## GaB2N2As (Fmm2)
rev-vdW-DF2 results
formation enthalpy: -0.3 eV/atom

## chalcopyrite CdGeP2
PET-MAD-S 1.6 (machine-learned potential) results
formation enthalpy: -0.2 eV/atom
experiment: formation enthalpy = -97.2 kJ/mol

## NbSrPSe2 (P4/mmm)
SevenNet-l3i5 (machine-learned potential) results
formation enthalpy: -0.9 eV/atom

## In2BPAs2 (Imm2)
DFT (r2SCAN) results
formation enthalpy: 0.0 eV/atom